At the DFT-LDA level, CaCdSi2O6 (C2/c, #15) shows a mean distance from Cd to its 6 nearest neighbours of 2.244 Å.